Calculated properties

Formula, Space group, System, Functional, Result
zinc-blende magnesium telluride, -, H interstitial defect, "the study of a defect (r²SCAN+rVV10, against HSE06's band edges)", "defect's formation energy in mid-gap, under the growth that favours it 1.89 eV"
Tb2FeCo3, R-3m, -, "r²SCAN, from the Fermi surface", mean plasma frequency 3.33 eV
Ba3GaN, Pnma, -, DFT (r2SCAN), net moment 0.00 μB/atom
Mg15CdZn16S32, I-4m2, -, r²SCANh, volume 21.2 Å³/atom